Simulation summary

Calculations on germanium on a lattice site next to chromium in an interstitial position (Ge_{Si}–Cr_{i}) in diamond cubic Si (charge +1, spin 5/2, about C2v symmetry, nucleus: Si with 4 Si at 2.35 to 2.42 Å and 1 Cr at 2.74 Å, 2.74 Å from the atom with the most spin) with r2SCAN on HSE06 geometries yield a net spin within the atom's Voronoi cell of 0.061 electrons.